formula  symmetry  functional  ionization energy [eV]
ClF₅(010) surface  Pnma, #62  r²SCAN  9.7